## HfGe (Cmcm), (110) surface, 10.4 Å film
MS-PBEl results
electron work function: 3.05 eV

## (010)-oriented Zn5Ni2La surface (Immm), 3.6 Å thick layer
HSE06 results
electron work function: 3.49 eV

## Au5BiS4 (P-1), (100) surface, 4.0 Å film
r2SCAN+SOC results
electron work function: 5.47 eV

## SnCaBa, (001) thin film, thickness of about 10 Å, with substitution of the outermost Ba by Pd
HISS results
remark: doubtful: this k-mesh is coarse for a metal
electron work function: 3.34 eV

## (101)-oriented Nb5Te4 surface (I4/m), 13.7 Å thick layer
HSE06 results
electron work function: 4.00 eV

## (100)-oriented Zr3MgN4 surface (I4/mmm), 11.3 Å thick layer
HISS results
electron work function: 1.84 eV

## NiAgCu5 (I4mm), (100) surface, 6.6 Å film
r2SCAN results
remark: doubtful
electron work function: 4.32 eV

## TaHf2SSe5, 2D slab
PBEsol results
electron work function: 5.00 eV

## scandium monochloride (R-3m), 2D slab, layer count 2
r2SCAN+rVV10 results
electron work function: 4.42 eV

## (11-20)-oriented AlTaTiN surface (P-6m2), 6.0 Å thick layer
r2SCAN results
electron work function: 3.57 eV

## Al3PdIr2Zr3, (10-10) thin film, around 12 Å in thickness, indices relative to the ordered structure's axes
HSE06 results
electron work function: 3.99 eV

## (110)-oriented D03 AlV3 surface, 8.5 Å thick layer
PBEsol results
electron work function: 4.71 eV